graphite (0001), one impact of a neutral 5 eV Ar atom, incidence angle 60° from the surface normal, impact parameters 1.38 and 1.31 Å to two top-layer C atoms, slab at 0 K by r2SCAN molecular dynamics (remark: not checked against measurements; one trajectory, not a mean) → Ar reflection angle (from the surface normal) 68 degrees, scattering angle of reflected Ar relative to the incident direction 52 degrees